When HgZnGeSe₄ (I4̄, no. 82) is calculated with r2SCAN+rVV10, the E_form is -0.43 eV per atom.